[DFT-r2SCAN] CaMn2Sn2 [I4/mmm]: maximum atomic magnetic moment μ_max = 3.99 μB, μ_0M_s = 0.00 T, absolute spin polarisation at the Fermi level = 0.0 %, energetic preference for ferromagnetism over the lowest-lying alternative ordering = -115 meV per magnetic atom
[r²SCAN+U] CrZrF6 [I4/mmm]: maximum atomic magnetic moment μ_max = 3.16 μB, μ_0M_s = 0.00 T, energetic preference for ferromagnetism over the lowest-lying alternative ordering = -1 meV per magnetic atom
[DFT-r2SCAN] RbMn2RuO6 [C2/m] (remark: the magnetic order is undecided): maximum atomic magnetic moment μ_max = 2.97 μB, μ_0M_s = 0.00 T, energetic preference for ferromagnetism over the lowest-lying alternative ordering = -24 meV per magnetic atom
[DFT-r2SCAN] MnNi4Al [Cmcm]: maximum atomic magnetic moment μ_max = 3.48 μB, μ_0M_s = 0.87 T, absolute spin polarisation at the Fermi level = 16 %, energetic preference for ferromagnetism over the lowest-lying alternative ordering = 107 meV per magnetic atom
[r²SCAN+rVV10] NaNi3O6 [Cm] (remark: the magnetic order is undecided): maximum atomic magnetic moment μ_max = 0.79 μB, μ_0M_s = 0.00 T, energetic preference for ferromagnetism over the lowest-lying alternative ordering = -1 meV per magnetic atom
[DFT-r2SCAN] CrRuRhSb [F-43m]: maximum atomic magnetic moment μ_max = 3.15 μB, μ_0M_s = 0.77 T, absolute spin polarisation at the Fermi level = 94 %, energetic preference for ferromagnetism over the lowest-lying alternative ordering = 99 meV per magnetic atom
[DFT-r2SCAN] BaReO3 [Pm-3m]: maximum atomic magnetic moment μ_max = 1.18 μB, μ_0M_s = 0.00 T, energetic preference for ferromagnetism over the lowest-lying alternative ordering = -406 meV per magnetic atom
[r²SCAN+rVV10] CsMn2AsPo [C2/m]: maximum atomic magnetic moment μ_max = 4.08 μB, μ_0M_s = 0.00 T, energetic preference for ferromagnetism over the lowest-lying alternative ordering = -354 meV per magnetic atom
[r²SCAN+U] KMo2F6 [I4/mmm]: maximum atomic magnetic moment μ_max = 2.08 μB, μ_0M_s = 0.00 T, absolute spin polarisation at the Fermi level = 0.0 %, energetic preference for ferromagnetism over the lowest-lying alternative ordering = -22 meV per magnetic atom
[DFT-r2SCAN] Ba2Ca2Mn3O9 [P3]: maximum atomic magnetic moment μ_max = 3.96 μB, μ_0M_s = 0.00 T, energetic preference for ferromagnetism over the lowest-lying alternative ordering = -135 meV per magnetic atom
[r²SCAN+U] Li2VO(PO4) [C2/c]: maximum atomic magnetic moment μ_max = 1.52 μB, μ_0M_s = 0.00 T, energetic preference for ferromagnetism over the lowest-lying alternative ordering = -1 meV per magnetic atom
[r²SCAN+U+rVV10] LuCrF5 [C2/c] (remark: the magnetic order is undecided): maximum atomic magnetic moment μ_max = 3.02 μB, μ_0M_s = 0.42 T, energetic preference for ferromagnetism over the lowest-lying alternative ordering = 0.0 meV per magnetic atom
[DFT-r2SCAN] CaCuGe2O6 [C2/c]: maximum atomic magnetic moment μ_max = 0.71 μB, μ_0M_s = 0.00 T, energetic preference for ferromagnetism over the lowest-lying alternative ordering = -4 meV per magnetic atom
[r²SCAN+U] Fe2(PO4)Cl [Fddd]: maximum atomic magnetic moment μ_max = 3.45 μB, μ_0M_s = 0.00 T, energetic preference for ferromagnetism over the lowest-lying alternative ordering = -23 meV per magnetic atom
[DFT-PBEsol] FeVTe [F-43m]: maximum atomic magnetic moment μ_max = 1.13 μB, μ_0M_s = 0.25 T, absolute spin polarisation at the Fermi level = 99 %, energetic preference for ferromagnetism over the lowest-lying alternative ordering = 49 meV per magnetic atom
[DFT-r2SCAN] Sr5Cr3Ru3O17 [Cm]: maximum atomic magnetic moment μ_max = 2.12 μB, μ_0M_s = 0.00 T